Task: estimate the EAM (force field) result for TaCoNi2 in I-4m2.
Answer: lowest optical phonon at the zone centre (negative if imaginary) 163.7 cm⁻¹

Q: What does BEEF-vdW give for Si-site As (As_Si) in CeMo2CSi2 in P4/mmm (1 in 8)?
A: The substitution energy is 0.20 eV.

Q: What does DFT (r2SCAN) give for a neutral vacant Mo site (Va_Mo) in V3Mo3Sn2 in R32 (32-atom cell, from the pure elements)?
A: The formation energy is 2.59 eV.

Task: estimate the DFT (LDA) result for a neutral Zn vacancy in Tl2ZnI4 in P21 (28-atom cell, from the pure elements) (remark: doubtful: it includes the strain energy of another functional's geometry).
Answer: formation energy 3.07 eV

Task: estimate the DFT (r2SCAN) result for a Mo3IrPt2(001) slab in P2/m (13.3 Å film).
Answer: density of states within about 0.2 eV of the Fermi level 0.682 states/eV per atom

Task: estimate the GW (G0W0 from PBEsol) result for a CaAg2Se2(11-20) slab in P-3m1 (6.4 Å film).
Answer: computed smallest direct gap 2.143 eV

Q: What does hybrid DFT (HSE06) give for Sr4HgPb2 in R-3m (remark: doubtful)?
A: The electron effective mass is 0.36 m_e.

Q: What does hybrid DFT (HSE06) give for a (100) film of Ba2TiSe4 (about 7 Å thick (on the ordered crystal's own axes)) (remark: doubtful: this k-mesh is coarse for a metal)?
A: The electron affinity is 4.10 eV.

Q: What does BEEF-vdW give for a neutral Cu interstitial defect (Cu_i) in InGa2AlAs4 in C2/m (32-atom cell)?
A: The density of states within about 0.4 eV of the Fermi level is 0.335 states/eV per atom.

Task: estimate the optB88-vdW result for In-site Y (Y_In) in orthorhombic LaInO3 in Pnma (1 in 8) (remark: doubtful: it includes the strain energy of another functional's geometry).
Answer: substitution energy -5.26 eV

Q: What does DD-RSH-CAM give for a neutral vacant Te site (Va_Te) (7-fold site) in K3SiTe3 in C2/m (28-atom cell)?
A: The computed widest gap near the Fermi level is 2.856 eV and the computed gap between filled and empty levels is 2.856 eV.

Q: What does PET-OMat-S+D3(BJ) (machine-learned potential) give for S-site P (P_S) (next to 1 Zn) in Zn2In2S5 in R3m (1 in 20)?
A: The substitution energy is 2.10 eV.

Q: What does DFT (r2SCAN) give for Y-site Lu (Lu_Y) in YCuP in I41md (1 in 10)?
A: The density of states within about 0.4 eV of the Fermi level is 0.371 states/eV per atom.

Q: What does HSE12s give for a neutral vacant Si site (Va_Si) (4-fold site) in CaZrFe4Si4 in P4/mmm (40-atom cell)?
A: The density of states within about 0.4 eV of the Fermi level is 0.309 states/eV per atom, the spin polarisation near the Fermi level is -16.03 % and the largest spin moment on one atom is 3.027 μB.

Q: What does DFT (PBEsol) give for S-site Cl (Cl_S) in Li2CuAsS4 in I-42m (1 in 20)?
A: The substitution energy is -0.60 eV.

Q: What does DFT (r2SCAN) give for Sc3Zn7Ga2 in C2/m?
A: The shortest distance between two atoms is 2.552 Å.